Simulation summary

* In<sub>3</sub>GaN<sub>2</sub>As<sub>2</sub> (Amm2): PET-OMAD-S (machine-learned potential) elastic Debye temperature 264.3 K
* MgLa2GeO6 (C2/m): DFT-PBEsol elastic Debye temperature 490.3 K
* Ti<sub>2</sub>GeN (R-3m): DFT-PBEsol elastic Debye temperature 433.0 K
* TiSiTa<sub>2</sub>C<sub>4</sub> (P2/m): DFT-PBEsol elastic Debye temperature 643.9 K
* RbGaSbH (P3m1): DFT-PBEsol elastic Debye temperature 219.4 K
* CdNbIr<sub>2</sub> (P4/mmm): BEEF-vdW elastic Debye temperature 272.9 K
* Li2Ba2PAs (P-6m2): DFT-PBEsol elastic Debye temperature 295.6 K
* In<sub>2</sub>ZrF<sub>6</sub> (P-3m1): rVV10 elastic Debye temperature 174.0 K
* Ba3SrSi2S8 (C2): DFT-HSE06 elastic Debye temperature 236.8 K
* Sc3InN4 (Pmmm): DFT-r2SCAN elastic Debye temperature 740.1 K
* Sc<sub>2</sub>InAlN<sub>4</sub> (P2/m): DFT-PBEsol elastic Debye temperature 724.7 K
* TiTaNiAu (P4mm): DFT-PBEsol elastic Debye temperature 336.0 K